With HSE06 hybrid DFT, we obtain for a (111)-oriented film of Y2Ni6B (roughly 9 angstroms thick, using the ordered phase's crystallographic axes, outermost yttrium atoms replaced by lanthanum) a DOS near EF (about ±0.2 eV) of 0.422 states/eV per atom.
Calculations on the (100) surface of CaAuIn (Pnma) (14.6 Å film) with GGA-PBEsol yield a DOS near EF (about ±0.2 eV) of 0.495 states/eV per atom.
With r2SCAN meta-GGA, we obtain for the (110) surface of Ti4VPd3 (P4/mmm, no. 123) (film 10.2 angstroms in thickness) (remark: doubtful) a DOS near EF (about ±0.2 eV) of 0.931 states/eV per atom, a spin polarization near the Fermi level of 7.83 % and a max. atomic spin moment ms of 2.223 Bohr magnetons.
With HISS, we obtain for the (001) surface of Zr4TaN4 (I4/m, no. 87) (film 6.9 angstroms in thickness) a DOS near EF (about ±0.2 eV) of 0.367 states/eV per atom.
Calculations on the (100) surface of ZrTi4Ir (C2/m) (8.1 Å film) with HSE03 yield a DOS near EF (about ±0.2 eV) of 0.783 states/eV per atom.
With r2SCAN meta-GGA, we obtain for the (100) surface of BaZnGe3 (I4mm, no. 107) (film 7.1 angstroms in thickness) (remark: doubtful) a DOS near EF (about ±0.2 eV) of 0.291 states/eV per atom.
Calculations on ZrTa2Nb3 (P4/mmm, no. 123) with AM05 yield a DOS near EF (about ±0.2 eV) of 1.532 states/eV per atom.
With GGA-PBEsol, we obtain for the (11-20) surface of Sr2Ca4La (P3m1, no. 156) (film 3.9 angstroms in thickness) a DOS near EF (about ±0.2 eV) of 1.774 states/eV per atom.